Calculated properties

Crystal & Case & Method & Remark & Alloy formation energy referenced to the corresponding HfZrSe$_{4}$ and HfZrS$_{4}$ sheets [meV per atom] \\
\hline
Hf2Zr2Se3S5 & sheet & PBE & - & 1.216 \\
Hf1 S3 Se1 Zr1 & 2D sheet & TPSS & doubtful: it includes the strain energy of another functional's geometry & 1.824 \\